DFT results

crystal; symmetry; case; method; remark; result
Al(CH3CH(CH2)CH3)Cl2 adsorbed on Al/Ir-terminated IrAl(110); -; -; detailed balance with unit sticking on r2SCAN+rVV10//rev-vdW-DF2; the same calculation in rev-vdW-DF2 missed its lab check on binding energies; "log₁₀ of the desorption rate coefficient in s⁻¹ at 200 °C -6.7; log₁₀ of the desorption rate coefficient in s⁻¹ at 300 °C -2.3; log₁₀ of the desorption rate coefficient in s⁻¹ at 400 °C 0.6"
gaseous WCl2Br2; -; name: dibromodichlorotungsten; B2GP-PLYP-D3(BJ)//ωB97X-D3(BJ); not checked against measurements; "vertical ionization potential 7.92 eV; ionization energy (adiabatic) 7.77 eV; vertical electron affinity EA_v 1.56 eV; adiabatic electron affinity (AEA) 2.14 eV; vertical electron detachment energy of the anion 2.70 eV"
reaction (MeCp)* → cyclo[C(CH2)CHCHCHCH]* + H* on Ru(0001); -; -; r2SCAN+rVV10//rev-vdW-DF2; not checked against measurements; ΔE_r (each adsorbed species calculated separately) -0.67 eV
HfF4(100) with one added HfF4 unit; -; ligand transfer F* + AlCl(CH3)2 → Cl* + AlF(CH3)2, which hands Cl to the added Hf atom (originally bonded to 6 F), 1.52 nm² cell; HSE06-D3(BJ)//r2SCAN+rVV10; "r2SCAN+rVV10 missed its lab check on barriers; a barrierless path may exist; a higher saddle may lie on the way; a lower path may exist"; "intrinsic activation energy (relative to the adsorbed reactant) 0.35 eV; energy of the transition state relative to the isolated reactants -1.31 eV; reverse barrier from the adsorbed products 0.59 eV; overall energy barrier, desorption included (largest energy rise from any state to any later state) 1.94 eV"
chain-C6 adsorbed on Mo(321); -; chain-C6: a chain of bare carbon atoms; RPBE//rev-vdW-DF2; the same calculation in rev-vdW-DF2 missed its lab check; reaction energy of formation from gaseous CH4 and gaseous H2 8.71 eV
gaseous SiCl3(OSiH3); -; name: trichloro(siloxy)silane; binary-encounter-Bethe (BEB) theory on Hartree-Fock orbitals with an ωB97M-V threshold; not checked against measurements; "total electron-impact ionization cross section at 12 eV 0.0350 Å²; total electron-impact ionization cross section at 15 eV 1.21 Å²; total electron-impact ionization cross section at 20 eV 4.93 Å²; total electron-impact ionization cross section at 30 eV 10.4 Å²; total electron-impact ionization cross section at 50 eV 15.0 Å²; total electron-impact ionization cross section at 70 eV 15.9 Å²"
amorphous InGaZnO4 of low density (5.53 g/cm³); -; "O atom (bonded to 2 In and 1 Ga; 2.53 Å from the defect) at an O vacancy holding one H (charge -1; as H on metal; the missing O was bonded to 2 In and 1 Ga; nearest metals In at 1.4 Å, In at 2.1 Å, Ga at 2.7 Å, Ga at 3.2 Å and Zn at 3.2 Å)"; r²SCAN; "such values missed their lab check; a learned potential made the glass; it may ionize in a larger cell; metals trap two of the electrons, and in HSE06 such forms are almost never as stable as charge +1"; "¹⁷O C_Q 5.84 MHz; η (EFG) 0.34"
rutile TiO2 with 2 Ti replaced by La and 1 oxygen vacancy in a supercell of 8 formula units; -; most energetically favorable configuration examined, (001) film with -2% biaxial misfit strain, symmetry P1; DD-PBE0 on r2SCAN+rVV10 geometries; "not checked against measurements; the rutile cell is partly reconstructed"; calculated bandgap 4.62 eV
aqueous conversion of [Zn(H3SiO4)2(H2O)3] (trigonal bipyramidal, singlet, ligand bound by 2 O, protonated at O ×6) to [Zn(H3SiO4)2(H2O)4] (octahedral, singlet, ligand bound by 2 O, protonated at O ×6); -; "balanced by liquid water; ligand, in any protonation state: silicate"; LC-ωPBE-D3(BJ)/SMD//B3LYP-D4 with no outer waters; not checked against measurements; ΔG° at 25 °C 11.8 kJ/mol
the gas-phase reaction CoBr2 → CoBr + Br; -; -; CCSD(T)//PBE0-D3(BJ); a large T1 diagnostic; BDE_298 370.0 kJ/mol
NbAl3; I4/mmm; cleavage on the (100) plane, D022 structure, cut between atomic planes 1.92 Å apart, with Nb and Al outermost on both sides; r²SCAN; -; "rigid decohesion energy at an opening of 0.15 Å 0.114 J/m²; rigid decohesion energy at an opening of 0.3 Å 0.404 J/m²; rigid decohesion energy at an opening of 0.45 Å 0.806 J/m²; rigid decohesion energy at an opening of 0.6 Å 1.267 J/m²; rigid decohesion energy at an opening of 0.64 Å 1.394 J/m²; rigid decohesion energy at an opening of 0.8 Å 1.894 J/m²"
Ir(111) (clean surface); -; "surface Ir atom (bonded to 9 Ir, and to Cl and W of the adsorbate; 0.1 Å above the adsorbate-free surface's top heavy atom) beside reacted WOCl4 (split into Cl3OW (on Ir) and Cl (on Ir)), adsorption density 0.98 nm⁻²"; PBEsol ΔSCF on r2SCAN+rVV10 geometries; "its lab check passed, but had no case like this; other products may be lower"; "Ir 4f7/2 core-level binding energy (CLBE, Fermi-level reference, aligned to one measured peak) 60.54 eV; ΔE_B(Ir 4f7/2) relative to the substrate line -0.27 eV"
Pca2₁ Hf0.5Zr0.5O2 with 6.25% Zn on cation sites, compensated by vacancies on 3.12% of O sites; -; zero stress, one Hf15Zr15Zn2O62 special quasirandom structure (SQS); r²SCAN; not checked against measurements; "Hill-averaged bulk modulus 201 GPa; isotropic aggregate shear modulus, (G_V + G_R)/2 95 GPa"
dissociative electron ionisation of an isolated VCl molecule (products: V, Cl⁺, 2 e⁻); -; -; ωB97M-V//ωB97X-D3(BJ); "not checked against measurements; a ground state's spin is unsure"; 0 K thermochemical limit for the reaction 17.26 eV
amorphous In-Ga mixed oxide with a molar In-to-Ga ratio of 2:1; -; "In atom (bonded to 6 O and 1 H; to 6 O without the defect; 2.30 Å from the defect) at an O vacancy holding two H (charge 0; as two H on metals; the missing O was bonded to 4 In; nearest metals In at 2.1 Å, In at 2.2 Å, In at 2.6 Å, In at 2.6 Å and In at 3.5 Å)"; r²SCAN; "such values missed their lab check, which had only other elements; a learned potential made the glass"; "¹¹⁵In nuclear quadrupole coupling constant (C_Q) -264 MHz; η (EFG) 0.54"
SiC; P63mc; substitutional Al on the C site at the (4,2) single Shockley stacking fault on the (0001) plane, 6H stacking, Zhdanov indices ordered towards the Si face, total charge -1 e; HSE06 on r2SCAN geometries; not checked against measurements; dopant segregation energy at the site closest to the fault plane, taken from the side of the polar fault with the lower dopant energy, negative values meaning segregation is favored -0.051 eV